Computed values

1. MgZrN2 (I41/amd, tetragonal): DD-r2SCANH with spin-orbit coupling excess of the least direct gap over the band gap by DD-r2SCANH 0.00 eV